{"compound": "Zr3Ti2TaN6", "space_group": "C2/m", "method": "DFT (PBEsol)", "bulk modulus B [GPa]": 289}
{"compound": "LaBS3", "space_group": "P21/m", "method": "DFT (PBEsol)", "bulk modulus B [GPa]": 47}
{"compound": "Fe6Co6NiPd", "space_group": "Amm2", "method": "EAM (force field)", "bulk modulus B [GPa]": 180}
{"compound": "AgAlTeSe", "space_group": "I212121", "method": "optPBE-vdW", "bulk modulus B [GPa]": 45}
{"compound": "Ta8AgAu3", "space_group": "P1", "method": "EAM (force field)", "remark": "doubtful: it relaxed to a cell whose proportions differ from the given one's by over 8%", "bulk modulus B [GPa]": 161}
{"compound": "NbW4Mo5", "space_group": "P4/mmm", "method": "PET-MAD-S 1.6 (machine-learned potential)", "bulk modulus B [GPa]": 205}
{"compound": "TiW4", "space_group": "I4/m", "method": "PET-MAD-S 1.6 (machine-learned potential)", "bulk modulus B [GPa]": 209}
{"compound": "BaSb2P", "space_group": "C2/m", "method": "PET-OMAD-S (machine-learned potential)", "bulk modulus B [GPa]": 34}
{"compound": "Cr2NbMoN4", "space_group": "P3m1", "method": "DFT (PBEsol)", "bulk modulus B [GPa]": 360}
{"compound": "MgNiO3", "space_group": "R-3", "method": "DFT (PBEsol)", "bulk modulus B [GPa]": 178}
{"compound": "Sc5Bi4Te", "space_group": "I4/m", "method": "DFT (PBEsol)", "bulk modulus B [GPa]": 66}
{"compound": "SrCaSe2S2", "space_group": "Pnc2", "method": "DFT (r2SCAN)", "bulk modulus B [GPa]": 52}
{"compound": "Sc6BiSb2Se3", "space_group": "C2/m", "method": "PET-MAD-S 1.6 (machine-learned potential)", "bulk modulus B [GPa]": 67}
{"compound": "Ga5Ge", "space_group": "Cmmm", "method": "DFT (PBEsol)", "bulk modulus B [GPa]": 62}
{"compound": "AgTeF6", "space_group": "Fm-3m", "method": "DFT (PBEsol)", "bulk modulus B [GPa]": 46}
{"compound": "BaMg2Au", "space_group": "Cmcm", "method": "PET-OMAD-S (machine-learned potential)", "bulk modulus B [GPa]": 32}